At the LDA level, the neutral C_i defect in Ni2CuInSb (space group #156) (30 atoms per supercell) shows a density of electronic states g(E) within roughly 0.4 eV on either side of the Fermi level of 0.362 states/eV per atom.